Formula & Space group & Functional & Elastic stiffness c44 [GPa] \\
\hline
Ti4Mo2AlSn & R-3m & SevenNet-l3i5 (machine-learned potential) & 17.02 \\